DFT results

| Compound | Case | Method | Remark | Result |
|---|---|---|---|---|
| reaction Mo((CH3)3CN)2(N(CH3)2)2* → Mo((CH3)3CN)2(N(CH3)2)* + N(CH3)2* on Mo(110) precovered with 2.3 (CH3)3CN per nm² | 1.75 nm² surface supercell | harmonic transition-state theory on rev-vdW-DF2 | this method missed its lab check on clean surfaces' barriers; may be too fast, as any rise to the separated fragments isn't counted | log10(kf/s⁻¹) at 200 °C 8.0; log10(kf/s⁻¹) at 300 °C 8.9; log10(kf/s⁻¹) at 400 °C 9.5; log10 of the reactive uptake coefficient at 300 °C, excluding site blocking by the layer -0.5 |
| reaction Rh(Me-amd)(CO)2* → Rh(Me-amd)(CO)* + CO* on Rh(111) precovered with 5.1 C2H5 per nm² | 1.57 nm² cell, Me-amd: N,N'-dimethylacetamidinate | harmonic transition-state theory on r²SCAN+rVV10//rev-vdW-DF2 | the same calculation in rev-vdW-DF2 missed its lab check on clean surfaces' barriers; a ligand is bound by another atom than usual; the slab's lower magnetic state isn't used; may be too fast, as any rise to the separated fragments isn't counted | log10(kf/s⁻¹) at 200 °C 11.8; log10(kf/s⁻¹) at 300 °C 12.1; log10(kf/s⁻¹) at 400 °C 12.3 |